DFT results

LAK on r2SCAN geometries run on amorphous InGaZnO4 (cooled at 3 K/ps), Ga atom (bonded to 4 O; 2.78 Å from the defect) at an O vacancy holding one H (charge -1; as H on metal; the missing O was bonded to 1 In, 1 Ga and 1 Zn; nearest metals In at 1.7 Å, Ga at 1.8 Å, Zn at 2.1 Å, Zn at 2.8 Å and Ga at 3.1 Å) (remark: such values missed their lab check; a learned potential made the glass; metals trap two of the electrons, and in HSE06 such forms are almost never as stable as charge +1) finished: quadrupole coupling C_Q of ⁷¹Ga = 31.8 MHz